1. Zr15AlSi16 (space group C2): DFT (r2SCAN) heat of formation -0.87 eV atom⁻¹
2. Mg16 Mn1 O48 Sn15 (space group R3, no. 146): r2SCANh heat of formation -2.31 eV atom⁻¹
3. Au1 Cu15 S8 Se16 Si8 (space group P1, no. 1): r2SCANh heat of formation -0.44 eV atom⁻¹
4. K1 Sc1 Se4 (space group P4/nbm, no. 125): r2SCAN+rVV10 heat of formation -1.23 eV atom⁻¹
5. pyrochlore Mn2Sc2O7: hybrid DFT (HSE06) heat of formation -2.61 eV atom⁻¹
6. Bi8 Ge5 O24 Sn1 (space group I-4, no. 82): r2SCANh heat of formation -1.55 eV atom⁻¹
7. Bi1 Se3 Tb1 (space group Pnma, no. 62): r2SCAN+rVV10 heat of formation -1.27 eV atom⁻¹
8. NaNdO2 (space group I41/amd): DFT (r2SCAN) heat of formation -2.89 eV atom⁻¹
9. F1 Nb1 O4 Zr1 (space group P2221, no. 17): r2SCANh heat of formation -3.37 eV atom⁻¹
10. Ag2 Al1 Ga1 O4 (space group P-3m1, no. 164): r2SCAN+rVV10 heat of formation -1.84 eV atom⁻¹
11. Au6 Se5 Tl4 (space group P-62c, no. 190): DFT (r2SCAN) heat of formation -0.26 eV atom⁻¹
12. Li2 S4 Si1 Zn1 (space group Pmn21, no. 31): DFT (r2SCAN) heat of formation -1.17 eV atom⁻¹